Crystal, Symmetry, Case, Method, Calculated gap between filled and empty levels [eV]
trigonal Ga2 Ge1 O6 Zn1, No. 164, "V_O^{0} (next to 3 Ga), supercell of 40 atoms", vdW-DF-cx, 0.000
monoclinic ordered In0.375Ga0.625As, No. 6, "Ga_In^{0} (site 3 of 3), supercell of 32 atoms", PBEsol, 0.000
MoO3-II, -, "Bi_Mo, 12.5% Bi substitution", LDA, 0.000
tetragonal Ga1 I4 Na3, No. 139, "Si_Ga, substitution level 1/4", HSE06, 0.000